Simulation summary

| Crystal | Space group | System | Theory | Remark | Result | experiment |
|---|---|---|---|---|---|---|
| Fe9 Pd2 Pt1 | #164 | (0001)-oriented surface, t_film = 12.7 Å | r²SCAN | - | density of states within about 0.2 eV of the Fermi energy 1.025 states/eV per atom; spin polarization near the Fermi level -71.80 %; largest single-site spin moment (m_max) 3.060 μ_B | - |
| Sc2NO | R-3m | neutral Sc vacancy, 28-atom cell | r²SCAN | - | avg. 1NN radial relaxation around the defect (+ outward, − inward) 0.145 Å; largest displacement magnitude among host-lattice atoms 0.158 Å | - |
| S4 Sb6 Te5 | - | sheet | HSE12 | doubtful | E_vac − E_VBM 5.46 eV | - |
| D03 Fe₃Ge | - | Pt-on-Ge substitution (PtGe), 1/8 substitution | LDA | - | density of states within about 0.4 eV of the Fermi energy 0.948 states/eV per atom; spin polarization near the Fermi level -29.01 %; largest single-site spin moment (m_max) 2.553 μ_B | - |
| Hf2 K1 La1 O6 | #12 | - | r²SCAN | - | shear modulus (VRH average) 36.52 GPa; E_Hill 96.71 GPa; Poisson's ratio ν_H in the Hill approximation 0.324; longitudinal wave velocity of the polycrystalline aggregate 5.006 km s⁻¹; polycrystalline transverse sound velocity 2.553 km s⁻¹; Debye temperature from elastic constants 320.9 K | - |
| S1 Se3 Sn2 Sr2 | #8 | - | HSE06 | - | ρ 4.862 g/cm³; mean nearest-neighbor separation 2.818 Å; unit-cell parameter a 13.82 Å; lattice parameter b 6.103 Å; c 6.143 Å; conventional unit-cell parameter β 116.0 ° | - |
| corundum-type In₂O₃ | #167 | (0001)-oriented surface, t_film = 9.7 Å | PBEsol+D3(BJ) | - | theoretical lowest direct band-gap energy E_dir 1.402 eV | bulk In2O3 (cubic, Ia-3): band gap 2.8 eV |
| La3Ti2N6 | I4/mmm | (101) surface, 3.9 Å film | LDA | doubtful: it includes the strain energy of another functional's geometry | surface energy γ 1.37 J/m^2 | - |
| HfRhNiZn | I-4m2 | (100) surface, 8.1 Å film | PBEsol | - | density of states within about 0.2 eV of the Fermi energy 0.586 states/eV per atom | - |
| Al2 As1 Ga1 Sb2 | #156 | S-on-As substitution (SAs) (next to 4 Al), 1/8 substitution | r2SCAN0 | doubtful | net spin magnetization integrated over the cell 0.000 μ_B; largest single-site spin moment (m_max) 0.000 μ_B | - |
| 6H-ZnS | #186 | Se-on-Zn substitution (SeZn) (site 2 of 3), 1/18 substitution | HSE06 | - | unit-cell parameter a 3.847 Å; c 18.98 Å; mean distance between the dopant and its 4 nearest neighbours 2.643 Å; change in average atomic volume 1.941 % | - |
| Mo2 Se7 Ta2 Te1 | #6 | neutral Se-on-Mo antisite (SeMo) (next to 5 Se and 1 Te), supercell of 24 atoms | r2SCAN+SOC | - | density of states within about 0.4 eV of the Fermi energy 0.401 states/eV per atom | - |